diamond cubic Si (space group Fd-3m), Zn on Si's site next to interstitial H, charge 0, C1 but nearly Cs symmetry, atom: the defect's H, with 1 Si and 1 Zn as neighbours; r2SCAN meta-GGA (remark: a nearby empty level may soften the modes too much); on-site force constant (stiffest axis, with all other atoms held): 19.0 eV/Å²; on-site force constant (middle axis, with all other atoms held): 0.82 eV/Å²; on-site force constant (softest axis, with all other atoms held): 0.42 eV/Å²
reaction Ti(Cp)* + H* → Ti* + CpH* on Al-terminated Al3Ti(110); harmonic transition-state theory on RPBE//rev-vdW-DF2 (remark: the saddle is only one stage's, and another may be higher; DFT didn't follow the whole path); log10 of the forward rate constant in s⁻¹ (200 °C, per site at unit coverages): -18.0; log10 of the forward rate constant in s⁻¹ (300 °C, per site at unit coverages): -12.7; log10 of the forward rate constant in s⁻¹ (400 °C, per site at unit coverages): -9.0; log10 of the backward rate constant in s⁻¹ (300 °C, per site at unit coverages): 7.3
(EtCp)Rh(COD)/N$_{2}$O thermal ALD process for Rh on Rh(111), doses: 10 Pa for 2 s then 100 Pa for 10 s, with 5 s purges, cod: 1,5-cyclooctadiene; a mean-field microkinetic model on r2SCAN+rVV10//rev-vdW-DF2 (worse than guessing on published processes) (remark: this model missed its lab check; the model has no sink for the precursor's carbon, so any that stays limits growth; the slab's lower magnetic state isn't used); lowest temperature of the ALD window (scanned from 50 to 400 °C): 325 °C
β-silicon nitride, C$_\text{N}$-Ti$_\text{Si}$ associate, charge -1, on the N site with 3 Si at 1.73 to 1.74 Å, atom: Ti with 1 C at 1.86 Å and 3 N at 1.91 Å, part of the defect; HSE06 ΔSCF on r2SCAN geometries (remark: such values missed their lab check, which had only other elements); core-level Ti 2p binding-energy shift (relative to Ti on Si's site at charge 0): -1.93 eV
freestanding (001)-oriented ZrO$_{2}$ thin film 6 cation layers thick, cut from the ferroelectric orthorhombic Pca2_1 phase, bare surfaces, in-plane lattice vectors optimized, as-cleaved areas, polar c-axis, faces assigned from the as-cleaved polarization; r2SCAN+rVV10 (remark: not checked against measurements; the film left that phase as it relaxed, and what it became depends on the search); effective coordination number in cation layer 1 (counted from the polarization's positive face): 5.0; effective coordination number in cation layer 2 (counted from the polarization's positive face): 6.2; effective coordination number in cation layer 3 (counted from the polarization's positive face): 6.5; effective coordination number in cation layer 4 (counted from the polarization's positive face): 6.5; effective coordination number in cation layer 5 (counted from the polarization's positive face): 6.2; effective coordination number in cation layer 6 (counted from the polarization's positive face): 5.0
HCHO adsorbed on bare Ir(111), coverage 0.98 per nm², intact; rev-vdW-DF2 (remark: the same calculation in r2SCAN+rVV10 missed its lab check; at best metastable, as a reacted form is lower in r2SCAN+rVV10); adsorption energy (negative if bound): -0.96 eV
C-substituted SiGe (F-43m, 0.926% C occupancy on the Si site, 2.2×10²⁰ cm⁻³), ordered alloy, periodically repeated neutral dopants, lattice constants fixed at the undoped r2SCAN values, no SOC; r2SCAN meta-GGA (remark: not checked against measurements); number of free carriers per dopant in the host's bands: 0.00
tin incorporated at one Si lattice site 4.1 Å beneath the NbSi$_{2}$(10$\bar{1}$2) surface (Si-terminated); rev-vdW-DF2 (remark: this method missed its lab check on pure metals); substitution energy (Sn taken from solid α-Sn, Si returned to solid Si): 1.45 eV
gas-phase dissociative electron attachment e⁻ + nPr → C2H4 + CH3⁻, parent molecule: propyl radical; CCSD(T)//ωB97X-D3(BJ) (remark: not checked against measurements); thermochemical threshold energy at 0 K: 0.89 eV
indium antimonide (space group F$\bar{4}$3m, #216), (110) antiphase boundary, laterally shifted from the ideal geometry, 3% out-of-plane compression, constant-stress work term included; r2SCAN meta-GGA (remark: not checked against measurements); fault energy: 232 mJ/m²
gas-phase reaction Si(NMe2)3(OAc) → Si(NMe2)3 + OAc; PBE0-D3(BJ); shortest Si-O distance to the leaving ligand in the reactant: 1.702 Å; longest Si-O distance to the leaving ligand in the reactant: 3.050 Å; total Wiberg-Mayer bond order to the leaving ligand: 0.62; relaxed force constant of the bond that breaks: 309 N/m; Bader charge on the leaving ligand in the reactant: -0.86 e; electronic dissociation energy to unrelaxed fragments: 529 kJ/mol
hydroxylated α-cristobalite SiO$_{2}$(101) (single silanols, 4.9 OH/nm²), Al atom (bonded to 3 H and N, and to O of the surface) of intact adsorbed AlH3(NEtMe2), surface coverage 0.61 nm⁻²; HSE06 ΔSCF on r2SCAN+rVV10 geometries (remark: its lab check passed, but had no case like this; its calibration, in a metal, may not carry over); core-level Al 2p3/2 binding energy (from the vacuum level of the adsorbate-free surface, calibrated to one measured line): 78.50 eV